First-principles data

Crystal & Symmetry & Theory & ΔE to next VB (same spin) [eV] \\
\hline
NiFrO₂ & C2/m & r2SCAN+U & 0.06 \\
FeLi₆Br₆Cl₂ & I4/mmm & r2SCAN+U & 0.00 \\